Calculated properties

NbCu2 [P63/mmc] | DFT-PBEsol | density of states within about 0.4 eV of the Fermi level 1.084 states/eV per atom
anti-K2NiF4-type K4OBr2(100), 12.8 Å slab | vdW-DF2 | ionization energy 3.04 eV
Sr2Pt4Al3Si [C222], neutral antisite Si on the Al sublattice (Si_Al) (4-fold site), 30-atom host supercell, chemical potentials taken from the elemental phases | PET-MAD-S 1.6 (machine-learned potential) | defect formation energy 0.29 eV
TiCu5Ag3 [Imm2] | DFT-PBEsol | volume 13.8 Å³/atom